Compound	System	Theory	Remark	Result
OH-terminated amorphous SiO2 (4.1 OH nm⁻²)	reaction O-H* + Al(iBu)3 → O-Al(iBu)2* + isobutane (Al(iBu)3 = triisobutylaluminium) at a full inhibitor layer of (dimethylamino)trimethylsilane (bound by SiMe3(NMe2) + H* → SiC3H9* + C2H7N; 2.8 per nm²), in-plane cell area 1.45 nm², pressure of the gas 10 Pa	transition-state theory on HSE06-D3(BJ)//r²SCAN+rVV10	not checked against measurements; one patch of a glass that a learned potential made; the slab has a lower form; with estimated vibrations	Arrhenius activation energy of the reaction from the adsorbed state at 250 °C 1.78 eV; log10 of the rate constant from the adsorbed state in s⁻¹ at 250 °C -5.5; log10 of the reverse rate constant in s⁻¹ at 250 °C -15.5; −kB d ln k_des/d(1/T) of the gaseous product at 250 °C 0.34 eV; log10 of the rate coefficient for desorption of the gaseous product in s⁻¹ at 250 °C 12.0; log10 of the reaction probability at 250 °C -18.2
OH-terminated amorphous HfO2 (6.7 OH nm⁻²)	reaction Hf(NMe2)4 → HfC8H24N4(H)* (in which the surface's O-H bond parts, with what it took from the surface in brackets; Hf(NMe2)4 = tetrakis(dimethylamido)hafnium) at a full inhibitor layer of isopropanol (bound by iPrOH + OH* → C3H7O* + H2O; 5.0 per nm²), in-plane cell area 1.19 nm², pressure of the gas 10 Pa	transition-state theory on ωB97M-V//r²SCAN+rVV10	not checked against measurements; one patch of a glass that a learned potential made; with estimated vibrations	Arrhenius activation energy of the reaction from the adsorbed state at 250 °C 2.07 eV; log10 of the rate constant from the adsorbed state in s⁻¹ at 250 °C -10.0; log₁₀ of the forward reaction rate per surface site (s⁻¹) at 250 °C, back reaction ignored -17.9
bare W(110)	reaction Hf(MeCp)2Me2 → C14H19Hf* + H* (by C-H scission; Hf(MeCp)2Me2 = dimethylbis(methylcyclopentadienyl)hafnium) at a full inhibitor layer of bis(dimethylamino)dimethylsilane (bound by SiMe2(NMe2)2 → SiC4H12N* + C2H6N*; 1.3 per nm²), 1.48 nm² cell, gas at 10 Pa	transition-state theory on optB88-vdW//r²SCAN+rVV10	not checked against measurements; the inhibitors move aside, over an unknown barrier; with estimated vibrations	Arrhenius activation energy of the reaction from the adsorbed state at 250 °C 1.28 eV; log10 of the rate constant from the adsorbed state in s⁻¹ at 250 °C -1.0; log10 of the reverse rate constant in s⁻¹ at 250 °C 6.6; log10 of the reaction probability at 250 °C -12.4
O-terminated TiN(111) with 1 ML O on the sites of the next N layer and H on 1/3 of the O atoms	reaction O-H* + WCl5 → O-WCl4* + HCl, in-plane cell area 0.93 nm², pressure of the gas 10 Pa	transition-state theory on optB88-vdW//r²SCAN+rVV10	r2SCAN+rVV10 missed its lab check on sticking probabilities; a lower path may exist; crowded by its periodic images; includes a surface proton's move; other bonds change too; the adsorbed molecule is an ion	Arrhenius activation energy of the reaction from the adsorbed state at 250 °C 1.06 eV; log10 of the rate constant from the adsorbed state in s⁻¹ at 250 °C 3.4
bare ruthenium(0001)	reaction C4H7O2* + H2 → nPrCOOH + H* at a full inhibitor layer of butanoic acid (bound by nPrCOOH → C4H7O2* + ½ H2; 6.3 per nm²), in-plane cell area 1.57 nm², pressure of the gas 10 Pa	transition-state theory on r²SCAN+rVV10	this method missed its lab check on layers' densities and losses	Arrhenius activation energy of the reaction from the adsorbed state at 250 °C 0.89 eV; log10 of the prefactor of the reaction from the adsorbed state in s⁻¹ at 250 °C 12.8; log10 of the rate constant from the adsorbed state in s⁻¹ at 250 °C 4.2; log10 of the reverse rate constant in s⁻¹ at 250 °C 11.3; −kB d ln k_des/d(1/T) of the gaseous product at 250 °C 1.43 eV; log10 of the prefactor of desorption of the gaseous product in s⁻¹ at 250 °C 20.4
bare copper(100)	reaction Hf(NMe2)4 → C8H23HfN4* + H* (by C-H scission; Hf(NMe2)4 = tetrakis(dimethylamido)hafnium) at a full inhibitor layer of aniline (bound by aniline → C6H6N* + ½ H2; 3.9 per nm²), less one molecule per cell,, in-plane cell area 1.01 nm², pressure of the gas 10 Pa	transition-state theory on r²SCAN+rVV10	not checked against measurements; from a constrained structure, not a true saddle; the inhibitors move aside, over an unknown barrier; with estimated vibrations	Arrhenius activation energy of the reaction from the adsorbed state at 250 °C 1.26 eV; log10 of the prefactor of the reaction from the adsorbed state in s⁻¹ at 250 °C 9.9; log10 of the rate constant from the adsorbed state in s⁻¹ at 250 °C -2.3; log10 of the reaction probability at 250 °C -12.1